{"formula": "Mg2Hg2Al", "sg": "I4mm", "xc": "r2SCAN", "D_calc [g cm⁻³]": 7.87, "energy above the convex hull of competing phases [meV/atom]": 112, "E_coh per atom [eV per atom]": 1.66, "density of states at the Fermi level [per eV per atom]": 0.30}
{"formula": "BaZnSbH", "sg": "P3m1", "xc": "r2SCAN", "D_calc [g cm⁻³]": 5.74, "energy above the convex hull of competing phases [meV/atom]": -101, "E_coh per atom [eV per atom]": 2.92}
{"formula": "AgSc3S4", "sg": "#221", "xc": "PBEsol", "D_calc [g cm⁻³]": 4.36, "density of states at the Fermi level [per eV per atom]": 0.28}
{"formula": "AgSbF4", "sg": "#20", "xc": "r2SCAN+rVV10", "D_calc [g cm⁻³]": 5.44, "energy above the convex hull of competing phases [meV/atom]": 60, "E_coh per atom [eV per atom]": 3.64}
{"formula": "rock-salt scandium(III) nitride", "sg": "#225", "experimental value": "density 4.21 g/cm³ (cubic, theoretical (fully dense) density), cohesive energy 6.7 eV per atom (rock-salt)", "xc": "r2SCAN+rVV10", "D_calc [g cm⁻³]": 4.33, "E_coh per atom [eV per atom]": 6.75}
{"formula": "CaPt3P", "sg": "P4/nmm", "xc": "r2SCAN+rVV10", "D_calc [g cm⁻³]": 12.53, "energy above the convex hull of competing phases [meV/atom]": -55, "E_coh per atom [eV per atom]": 5.77, "density of states at the Fermi level [per eV per atom]": 0.46}
{"formula": "RbC8 (rubidium graphite)", "sg": "#47", "xc": "r2SCAN", "D_calc [g cm⁻³]": 2.50, "E_coh per atom [eV per atom]": 6.90, "density of states at the Fermi level [per eV per atom]": 0.253}
{"formula": "AgNbCl6", "sg": "#148", "xc": "r2SCAN+rVV10", "D_calc [g cm⁻³]": 3.59, "energy above the convex hull of competing phases [meV/atom]": -1, "E_coh per atom [eV per atom]": 3.58}
{"formula": "Mg3NiPt2Sn3", "sg": "#156", "xc": "r2SCAN", "D_calc [g cm⁻³]": 8.06, "energy above the convex hull of competing phases [meV/atom]": 48, "E_coh per atom [eV per atom]": 3.97, "density of states at the Fermi level [per eV per atom]": 0.39}
{"formula": "NaPd3H2", "sg": "#139", "xc": "r2SCAN", "D_calc [g cm⁻³]": 8.35, "energy above the convex hull of competing phases [meV/atom]": 39, "E_coh per atom [eV per atom]": 3.17, "density of states at the Fermi level [per eV per atom]": 0.43}
{"formula": "AgBiO3", "sg": "R-3", "experimental value": "density 8.18 g/cm³ (ilmenite-type, 296 K, from unit cell, neutron powder diffraction)", "xc": "r2SCAN+rVV10", "D_calc [g cm⁻³]": 8.41, "energy above the convex hull of competing phases [meV/atom]": 72, "E_coh per atom [eV per atom]": 3.56, "density of states at the Fermi level [per eV per atom]": 0.17}
{"formula": "KBr2", "sg": "#139", "xc": "r2SCAN+rVV10", "D_calc [g cm⁻³]": 3.17, "energy above the convex hull of competing phases [meV/atom]": 72, "E_coh per atom [eV per atom]": 2.57, "density of states at the Fermi level [per eV per atom]": 0.15}
{"formula": "Fe2IrPt", "sg": "I4/mmm", "xc": "r2SCAN", "D_calc [g cm⁻³]": 15.24, "energy above the convex hull of competing phases [meV/atom]": 5, "E_coh per atom [eV per atom]": 5.80, "density of states at the Fermi level [per eV per atom]": 0.51}
{"formula": "Li2MgSn2", "sg": "I4/mmm", "xc": "PBE", "D_calc [g cm⁻³]": 4.38, "energy above the convex hull of competing phases [meV/atom]": 61, "E_coh per atom [eV per atom]": 2.46, "density of states at the Fermi level [per eV per atom]": 0.25}
{"formula": "Li3BaZn2", "sg": "#63", "xc": "r2SCAN", "D_calc [g cm⁻³]": 3.38, "E_coh per atom [eV per atom]": 1.71}
{"formula": "NaOH·2H2O", "sg": "#8", "xc": "r2SCAN+rVV10", "D_calc [g cm⁻³]": 1.79, "energy above the convex hull of competing phases [meV/atom]": 11, "E_coh per atom [eV per atom]": 3.59}
{"formula": "RaThO3", "sg": "P4/mbm", "xc": "r2SCAN", "D_calc [g cm⁻³]": 8.83, "energy above the convex hull of competing phases [meV/atom]": 15, "E_coh per atom [eV per atom]": 6.74}
{"formula": "Rb2TeO3 (rubidium tellurite)", "sg": "#14", "xc": "r2SCAN", "D_calc [g cm⁻³]": 4.29, "energy above the convex hull of competing phases [meV/atom]": 8, "E_coh per atom [eV per atom]": 3.65}
{"formula": "MgZn(SeCN)4", "sg": "#2", "xc": "r2SCAN", "D_calc [g cm⁻³]": 2.93, "energy above the convex hull of competing phases [meV/atom]": 360, "E_coh per atom [eV per atom]": 4.47}
{"formula": "CuGa4", "sg": "#123", "xc": "r2SCAN+rVV10", "D_calc [g cm⁻³]": 6.70, "energy above the convex hull of competing phases [meV/atom]": 74, "E_coh per atom [eV per atom]": 3.24, "density of states at the Fermi level [per eV per atom]": 0.31}
{"formula": "LiInO2 (lithium indate)", "sg": "#141", "xc": "optB86b-vdW", "D_calc [g cm⁻³]": 5.82, "energy above the convex hull of competing phases [meV/atom]": -41}
{"formula": "NaLi(N3)2", "sg": "#2", "xc": "r2SCAN+rVV10", "D_calc [g cm⁻³]": 1.98, "energy above the convex hull of competing phases [meV/atom]": 35, "E_coh per atom [eV per atom]": 4.13}
{"formula": "Cs2Hg3PbBi4", "sg": "#99", "xc": "r2SCAN+rVV10", "D_calc [g cm⁻³]": 8.56, "E_coh per atom [eV per atom]": 1.82, "density of states at the Fermi level [per eV per atom]": 0.615}
{"formula": "B2 thallium monochloride", "experimental value": "density 7 g/cm³ (cubic, 293 K), cohesive energy 121.7 kcal/mol", "xc": "r2SCAN", "D_calc [g cm⁻³]": 7.04, "E_coh per atom [eV per atom]": 2.87}
{"formula": "Sm3(BO3)S3", "sg": "#2", "xc": "r2SCAN", "D_calc [g cm⁻³]": 5.77, "energy above the convex hull of competing phases [meV/atom]": -9}
{"formula": "Ca(ClO2)2", "sg": "P-1", "experimental value": "Ca(ClO2)2 (phase not stated): density 2.71 g/cm³ (298 K)", "xc": "r2SCAN+rVV10", "D_calc [g cm⁻³]": 2.93, "energy above the convex hull of competing phases [meV/atom]": 293, "E_coh per atom [eV per atom]": 3.27}
{"formula": "VSiAs", "sg": "#129", "xc": "r2SCAN", "D_calc [g cm⁻³]": 5.98, "energy above the convex hull of competing phases [meV/atom]": 16, "E_coh per atom [eV per atom]": 4.53, "density of states at the Fermi level [per eV per atom]": 0.16}
{"formula": "KAuPo", "sg": "Pmma", "xc": "r2SCAN+rVV10", "D_calc [g cm⁻³]": 7.13, "energy above the convex hull of competing phases [meV/atom]": 10, "E_coh per atom [eV per atom]": 2.98}
{"formula": "Ba4PtS3", "sg": "Pm-3m", "xc": "r2SCAN", "D_calc [g cm⁻³]": 5.29, "energy above the convex hull of competing phases [meV/atom]": 36, "E_coh per atom [eV per atom]": 4.84}
{"formula": "Rb4MgI6", "sg": "#167", "xc": "r2SCAN", "D_calc [g cm⁻³]": 3.78, "energy above the convex hull of competing phases [meV/atom]": 4, "E_coh per atom [eV per atom]": 2.71}
{"formula": "BiThO3(IO3)", "sg": "#61", "xc": "r2SCAN+D4", "D_calc [g cm⁻³]": 8.31, "energy above the convex hull of competing phases [meV/atom]": 14}
{"formula": "Li2BC", "sg": "#194", "xc": "r2SCAN+rVV10", "D_calc [g cm⁻³]": 1.53, "energy above the convex hull of competing phases [meV/atom]": 18, "E_coh per atom [eV per atom]": 4.63, "density of states at the Fermi level [per eV per atom]": 0.14}